Computed values

barium thiosilicate (Ba2SiS4) (space group P21/m)
functional: HSE06
min. optical phonon freq. at Γ (imag. as negative): 51.23 cm-1